[rev-vdW-DF2] dissociation of adsorbed CH3CH2I into adsorbed CH2CH2I and H on (CH3)3CN-precovered Mo(110) (2.9 (CH3)3CN per nm²), 1.75 nm² cell (remark: this method missed its lab check on clean surfaces' barriers; the barrier may be too high, as the path starts above the reactants' lowest state; the path may rise further; only an estimate, as no saddle converged; further bonds break past the saddle): E_a from the adsorbed reactant = 0.76 eV